Computed values

r2SCAN predicts that CsCuC2 [#123] has an atomic volume of 28 A^3/atom.

PET-MAD-S 1.6 (machine-learned potential) gives MgZn4SeTe4 [#160] an atomic volume of 28 A^3/atom.